Simulation summary

compound & space group & functional & magnetic moment [μB per atom] \\
\hline
Rb$_{2}$ScSbSe$_{4}$ & R$\bar{3}$m, rhombohedral & vdW-DF3-opt2 & 0.00 \\
Mo$_{3}$BN$_{5}$ & P6$_{3}$/mmc, hexagonal & DFT (r2SCAN) & 0.00 \\
Bi2Cd5O8 & I4/mmm & DFT (r2SCAN) & 0.00 \\
AsF & P3$_{1}$, trigonal & r²SCAN+rVV10 & 0.00 \\
Li$_{12}$Ba$_{6}$Fe$_{6}$InAl$_{5}$As$_{16}$P$_{2}$ & Pmm2, orthorhombic & DFT (r2SCAN) & 0.00 \\
CSb$_{3}$ & C2/m, monoclinic & r²SCAN+rVV10 & 0.00 \\
CuInO & Pc, monoclinic & DFT (r2SCAN) & 0.00 \\
Pa$_{2}$AsS & R$\bar{3}$m, rhombohedral & DFT (r2SCAN) & 0.00 \\